Computed values

Ta2O5-TiO2-ZrO2-Y2O3 glass (molar ratio 20.1:35.1:35.1:9.7)
functional: r2SCAN+rVV10
remark: a learned potential made the glass
dens.: 6.00 g/cm3

amorphous Zr52Hf25La23 oxide
functional: r2SCAN+rVV10
remark: a learned potential made the glass
dens.: 6.61 g/cm3

S64Sb24Si12 glass
functional: a learned potential
ρ_mass: 3.092 g/cm3
number density (ρN): 35.056 atoms/nm³

Ga2O3-SnO2 glass (molar ratio 63.9:36.1)
functional: r2SCAN+rVV10
remark: a learned potential made the glass
dens.: 5.61 g/cm3

Si0.75Zr0.25O0.58N0.95 glass
functional: r2SCAN+rVV10
remark: a learned potential made the glass
dens.: 3.62 g/cm3

glassy W76Al24
functional: r²SCAN
remark: a learned potential made the glass; some cells are partly ordered
dens.: 15.2 g/cm3

Ta2O5-Al2O3-GeO2 glass (molar ratio 41.5:21.1:37.4)
functional: r2SCAN+rVV10
remark: a learned potential made the glass
dens.: 5.87 g/cm3

Si0.73Ca0.15Al0.12O0.41N0.92 glass
functional: r2SCAN+rVV10
remark: a learned potential made the glass
mass density ρm: 2.898 g/cm3
E: 168.761 GPa
average cation coordination number: 4.294
average nearest-neighbor bond length: 1.890 Å
formation energy: -1.730 eV per atom

SiO2-MgO glass (molar ratio 51:49)
functional: r2SCAN+rVV10
remark: a learned potential made the glass
dens.: 2.77 g/cm3

Bi2O3-Ta2O5 glass (molar ratio 50:50)
functional: r2SCAN+rVV10
remark: a learned potential made the glass
dens.: 8.19 g/cm3

amorphous Al61B39 oxide
functional: r2SCAN+rVV10
remark: a learned potential made the glass
mass density ρm: 2.674 g/cm3
E: 101.504 GPa
average cation coordination number: 4.008
average nearest-neighbor bond length: 1.680 Å
formation energy: -2.929 eV per atom

amorphous Si64Ta36 oxide
functional: a learned potential
ρ_mass: 3.914 g/cm3
number density (ρN): 63.521 atoms/nm³
average cation coordination number: 4.434

ZnO-Ga2O3-SiO2 glass (molar ratio 60:17.6:22.4)
functional: r2SCAN+rVV10
remark: a learned potential made the glass
mass density ρm: 4.702 g/cm3
E: 88.207 GPa
average cation coordination number: 4.237
average nearest-neighbor bond length: 1.890 Å
formation energy: -2.033 eV per atom

glassy Ni50Ta50
functional: r²SCAN
remark: a learned potential made the glass; some cells are partly ordered
dens.: 13.9 g/cm3

Si0.94Al0.06O0.34N1.08 glass
functional: r2SCAN+rVV10
remark: a learned potential made the glass
mass density ρm: 2.958 g/cm3
E: 224.926 GPa
average cation coordination number: 4.000
average nearest-neighbor bond length: 1.728 Å
formation energy: -1.463 eV per atom

Ta2O5-HfO2-ZrO2-Nb2O5 glass (molar ratio 40.1:39.4:14.6:5.8)
functional: r2SCAN+rVV10
remark: a learned potential made the glass
mass density ρm: 7.447 g/cm3
E: 100.421 GPa
average cation coordination number: 5.916
average nearest-neighbor bond length: 2.021 Å
formation energy: -3.237 eV per atom

Hf0.64La0.25Zr0.11O1.06N0.54 glass
functional: r2SCAN+rVV10
remark: a learned potential made the glass
mass density ρm: 8.357 g/cm3
E: 132.188 GPa
average cation coordination number: 6.039
average nearest-neighbor bond length: 2.232 Å
formation energy: -3.013 eV per atom

Ga2O3-MgO-In2O3-SnO2 glass (molar ratio 27.4:43:20.7:8.9)
functional: r2SCAN+rVV10
remark: a learned potential made the glass
mass density ρm: 5.382 g/cm3
E: 116.734 GPa
average cation coordination number: 5.048
average nearest-neighbor bond length: 2.027 Å
formation energy: -2.140 eV per atom

glassy Co25Cu18.8Nb18.8Ti18.8Zr18.8
functional: r²SCAN
remark: a learned potential made the glass
dens.: 7.45 g/cm3

Ge43Se33Si24 glass
functional: r2SCAN+rVV10
remark: a learned potential made the glass
dens.: 4.32 g/cm3

Te58Si22Ge20 glass
functional: r2SCAN+rVV10
remark: a learned potential made the glass
mass density ρm: 4.730 g/cm3
E: 22.007 GPa
mean coordination number ⟨r⟩: 2.833
average nearest-neighbor bond length: 2.582 Å
formation energy: 0.040 eV per atom

Si0.95Al0.05O1.14N0.56 glass
functional: r2SCAN+rVV10
remark: a learned potential made the glass
dens.: 2.56 g/cm3

Zr50N35Ta10B5 glass
functional: r²SCAN
remark: a learned potential made the glass; some cells are partly ordered
dens.: 7.50 g/cm3

SiO2-Al2O3-GeO2 glass (molar ratio 60.5:16.3:23.3)
functional: r2SCAN+rVV10
remark: a learned potential made the glass
dens.: 2.68 g/cm3